Simulation summary

Within harmonic transition-state theory on RPBE//rev-vdW-DF2, the reaction (CH3)3CNH* → (CH3)3CN* + H* on Si-terminated tetragonal WSi2(112) is found to have a log10 of the forward rate constant in s⁻¹ (200 °C) of -6.6, a log10 of the forward rate constant in s⁻¹ (300 °C) of -3.3, a log10 of the forward rate constant in s⁻¹ (400 °C) of -1.0 and a log10 of the backward rate constant in s⁻¹ (300 °C, per site at unit coverages) of 0.1. aqueous-phase Si–H bond breaking induced by HF₂⁻ in the SiH₂(GeH₃)–H cluster representing SiGe (3 further explicit waters, etchant at 1 mol/L, associative path) was studied in LC-ωPBE-D3(BJ)/SMD//B3LYP-D4 (remark: this method missed its lab check), where its Gibbs energy barrier at 25 °C (largest rise from the reactants or any minimum reached first) equals 78.4 kJ/mol and its log10 of the Eyring rate per bond in s⁻¹ (25 °C, 1 mol/L of etchant) equals -0.9. Within DFT-r2SCAN, As on N's site in beta-Si3N4 (space group P63/m) (on the N site with 3 Si neighbours at a mean 1.73 Å, net spin 0 μB at charge +2 and 1 μB at charge +1) (remark: one charge is never the lowest (negative U)) is found to have a mass-weighted displacement ΔQ between the charge states (+2/+1) of 4.14 amu^½ Å and a largest displacement of an atom between the charge states (+2/+1) of 0.43 Å. the gas-phase reaction InCl3(CO) → InCl3 + CO was studied in ωB97M(2)//PBE0-D3(BJ) (remark: this method missed its lab check), where its bond dissociation enthalpy at 298 K equals 34.1 kJ/mol. Within PBEsol on r2SCAN+rVV10 geometries, TiO₂ with a rutile-type crystal structure ((100) film clamped to the lattice of RuO2, space group Pnn2, the ideal rutile cell's axes) (remark: this method missed its lab check) is found to have an optical permittivity along a of 7.57, an optical permittivity along b of 7.38 and an optical permittivity along c of 7.87. the reaction Ti(N(CH3)2)Cl* → TiCl* + N(CH3)2* on Al-terminated Al3Ti(110) was studied in rev-vdW-DF2 (remark: this method puts whole depositions too far uphill; the program warned about an electronic state), where its reaction energy (each species adsorbed separately) equals 0.43 eV. Within LAK, H_O in the Ru(0001)/a-Al₂O₃/Ru(0001) stack (1.1 Å from the electrode's outer plane at interface 1, at a site bonded to 2 Al + 1 Ru, 10.5×10¹³ per cm²) (remark: one site in one model; the defect moves or rebonds away from this site; only its sign was checked against measurements) is found to have a shift of the electron barrier (positive if the effective work function rises) of -0.52 eV. Within one-shot HSE06 on r2SCAN+rVV10 orbitals and geometries, a slab model of the monoclinic ZrO₂ (011) surface (P21/c, free-standing, 8 cation layers) (at +3% biaxial strain, bare) (remark: not checked against measurements; the k-mesh can miss a band edge) is found to have an electron affinity (from the bulk band edge, mean of both faces) of 1.58 eV.